Simulation summary

Within r²SCAN, orthorhombic RePd5 [Cmmm] is found to have a maximum first-shell bond length around palladium of 2.885 angstrom.
Within PBEsol, monoclinic Fe3Co4Pd [Pm] ((001)-plane biaxial strain: -1.5%) is found to have a maximum first-shell bond length around palladium of 3.145 angstrom and a lattice strain Δd/d0 of the (001) planes of 2.414 %.
TaPdTe4 [Cm] (+1% biaxial strain in the (100) plane) was studied in r²SCAN+rVV10, where its maximum first-shell bond length around palladium equals 3.246 angstrom and its lattice strain Δd/d0 of the (100) planes equals -1.250 %.
orthorhombic PdSn4 [Ccce] (under uniaxial strain of +2% in the [100] direction) was studied in r²SCAN, where its maximum first-shell bond length around palladium equals 2.817 angstrom and its ⟨ε⊥⟩ equals -0.639 %.